{"formula": "orthorhombic SrMg₅Zn₂", "sg": "Immm, no. 71", "case": "point defect V_Mg[0] (10-fold site), 24-atom cell, from the pure elements", "xc": "r²SCAN", "ΔEf [eV]": 1.06}
{"formula": "Ba3NiSb2O9", "sg": "P-3m1", "case": "neutral Ni-on-Sb antisite, 30-atom cell, from the pure elements", "xc": "r²SCAN+rVV10", "remark": "doubtful: it includes the strain energy of another functional's geometry", "ΔEf [eV]": 4.87}